Simulation summary

antifluorite Li2Se(111) surface (Fm-3m, #225), 17.4 Å thick film
functional: r2SCAN meta-GGA
CBM depth below vacuum: 1.07 eV